Computed values

According to transition-state theory with Eckart tunneling on ωB97M-V//ωB97X-D3(BJ), the gas-phase reaction MoO2Br2 + Si(OH)(OSiH3)3 → MoO2(OH)Br + SiBr(OSiH3)3 (second reactant: a molecular model of a lone silanol; surface modeled: silica) (remark: not checked against measurements) has a log10 of the reaction probability per collision (100 °C, high-pressure limit) of -18.4, a log10 of the reaction probability per collision (200 °C, high-pressure limit) of -16.2, a log10 of the reaction probability per collision (300 °C, high-pressure limit) of -14.7 and a log10 of the reaction probability per collision (400 °C, high-pressure limit) of -13.6. At the transition-state theory on r2SCAN+rVV10 level, the reaction Mo(MeCp)(CO)2(NO) → O* + C8H7MoNO2* (Mo(MeCp)(CO)2(NO) = dicarbonyl(methylcyclopentadienyl)(nitrosyl)molybdenum) at a full inhibitor layer of butanethiol (bound by BuSH → C4H9* + S* + ½ H2; 2.7 per nm²), less one molecule per cell, on clean W(110) (1.48 nm² slab cell, gas phase at 10 Pa) (remark: not checked against measurements; an upper limit; with estimated vibrations) shows a log10 of the reaction probability per collision (250 °C) of 0.0. According to transition-state theory with Eckart tunneling on ωB97M-V//ωB97X-D3(BJ), the gas-phase reaction TiCl4 + Si(CH3)(OSiH3)3 → Ti(CH3)Cl3 + SiCl(OSiH3)3 (second reactant: a molecular model of a methyl; surface modeled: a low-k organosilicate) (remark: not checked against measurements; another of the model's groups binds in the highest saddle, which may lie too low) has a log10 of the reaction probability per collision (100 °C, high-pressure limit) of -30.1, a log10 of the reaction probability per collision (200 °C, high-pressure limit) of -25.2, a log10 of the reaction probability per collision (300 °C, high-pressure limit) of -22.0 and a log10 of the reaction probability per collision (400 °C, high-pressure limit) of -19.7. According to transition-state theory on r2SCAN+rVV10, the reaction MoO2Cl2 → MoO2Cl* + Cl* on clean Ru(0001) (1.01 nm² slab cell, gas phase at 10 Pa) (remark: this method missed its lab check on sticking probabilities; an upper limit; no saddle was found) has a log10 of the reaction probability per collision (250 °C) of 0.0. At the transition-state theory on ωB97M-V//r2SCAN+rVV10 level, the reaction O-H* + Ti(NMe2)4 → O-Ti(NMe2)3* + HNMe2 (Ti(NMe2)4 = tetrakis(dimethylamido)titanium) on SiOCH model surface of methylated a-SiO₂ (2.8 Si-CH₃/nm², 1.4 OH/nm²) (1.45 nm² slab cell, gas phase at 10 Pa) (remark: r2SCAN+rVV10 missed its lab check on sticking probabilities; an upper limit; no saddle was found; one patch of a glass that a learned potential made; the slab may have a lower form) shows a log10 of the reaction probability per collision (250 °C) of 0.0. At the transition-state theory with Eckart tunneling on ωB97M-V//ωB97X-D3(BJ) level, the oxidative addition reaction RuH₂(PF₃)₃ + H₂ → RuH₄(PF₃)₃ in the gas phase (remark: this method missed its lab check on rates; in ωB97M-V at 300 °C it's limited by collisions, so only an upper bound; overstated, as the saddle lies below the reactants; may be far slower at low pressure) shows a log10 of the reaction probability per collision (100 °C, high-pressure limit) of 0.0, a log10 of the reaction probability per collision (200 °C, high-pressure limit) of 0.0, a log10 of the reaction probability per collision (300 °C, high-pressure limit) of 0.0 and a log10 of the reaction probability per collision (400 °C, high-pressure limit) of -0.1. According to transition-state theory with Eckart tunneling on ωB97M-V//ωB97X-D3(BJ), the bimolecular gas-phase addition step SiH₂Cl₂ + WOCl₄ → W(SiH₂ClO)Cl₅ (remark: not checked against measurements; may be far slower at low pressure) has a log10 of the reaction probability per collision (100 °C, high-pressure limit) of -19.1, a log10 of the reaction probability per collision (200 °C, high-pressure limit) of -16.3, a log10 of the reaction probability per collision (300 °C, high-pressure limit) of -14.5 and a log10 of the reaction probability per collision (400 °C, high-pressure limit) of -13.1. According to transition-state theory on rev-vdW-DF2//r2SCAN+rVV10, the reaction O-H* + Hf(NMe2)4 → O-Hf(NMe2)3* + HNMe2 (Hf(NMe2)4 = tetrakis(dimethylamido)hafnium) on native oxide of molybdenum, modeled as amorphous MoO₃ with 4.1 OH per nm² (1.46 nm² slab cell, gas phase at 10 Pa) (remark: this method missed its lab check on sticking probabilities; an upper limit; no saddle was found; one patch of a glass that a learned potential made; the path was followed in a higher electronic state) has a log10 of the reaction probability per collision (250 °C) of 0.0.